Calculated properties

According to r2SCAN+rVV10, a short-circuited Ag(001)/BaTiO₃(001)/Ag(001) capacitor with a tetragonal P4mm film (16 cation planes thick, ending in TiO2 below and BaO above, fcc Ag strained to fit the film, abrupt single-domain model, polarized toward the top interface, reached by spontaneous reversal from the opposite polarity, at the interface that the polarization points away from) (remark: not checked against measurements) has a distance from the film's outermost cations to the electrode's first plane of 2.50 Å, a buckling of the electrode's first plane of 0.00 Å, a Bader charge of the nearer half of the electrode of 1.28 e/nm², a mean Bader charge of the film's outermost O of -1.23 e and a greatest height of the film's O beyond its outermost cations of 0.17 Å.
According to LAK, PtCu3 in Pm-3m (r2SCAN structure) has a mean Fermi velocity of 8.54 ×10⁵ m/s.
According to ωB97M-V//ωB97X-D3(BJ), the gas-phase dissociation ZnCl(dmae) → Zn(dmae) + Cl (dmae: 2-dimethylaminoethoxo) (remark: not checked against measurements) has a bond dissociation energy at 0 K of 4.74 eV.
At the LDA level, an anatase cell of 8 TiO₂ units with 1 Ga and 1 Ta occupying Ti positions (lowest arrangement found, stress-free, space group P-42m, the ideal anatase cell's axes a ≤ b, single domain at 0 K and fixed strain) (remark: the same calculation in r2SCAN+rVV10 missed its lab check) shows a mean static permittivity of 36.2, a static permittivity along a of 42.9, a static permittivity along b of 42.9 and a static permittivity along c of 22.9.
At the rev-vdW-DF2 level, an isolated Rh adatom on the bare TiN(100) surface (remark: the same calculation in r2SCAN+rVV10 missed its lab check on metal adatoms; the program warned about an electronic state) shows an adsorption energy from the free atom (negative if bound) of -4.222 eV.
At the r2SCAN+rVV10 level, an unsupported 6-cation-layer (010) slab cleaved from ferroelectric o-HfO₂ (Pca21) (polar axis c, 1×2 cell, bare) (remark: not checked against measurements) shows a mean bond length in cation layer 1 (counted from the surface, mean of both faces) of 2.075 Å, a mean bond length in cation layer 2 (counted from the surface, mean of both faces) of 2.128 Å and a mean bond length in cation layer 3 (counted from the surface, mean of both faces) of 2.135 Å.
At the ωB97M-V/C-PCM//B3LYP-D4 level, the formation of SiF(OH)(PH₂)(SiH₃) and H₂ from HF and SiH(OH)(PH₂)(SiH₃) in aqueous solution (undissociated molecules at 1 mol/L in pure water, no explicit solvent) (remark: checked against only a few measurements) shows a Gibbs energy of reaction at 25 °C of -118.9 kJ/mol.
According to rev-vdW-DF2//r2SCAN+rVV10, AlMe2Cl adsorbed on α-quartz SiO2(0001) with 9.7 geminal silanols per nm² (coverage 0.70 per nm², intact) (remark: the same calculation in r2SCAN+rVV10 missed its lab check) has an adsorption energy (against half a free [AlMe2Cl]2 molecule) of -0.50 eV.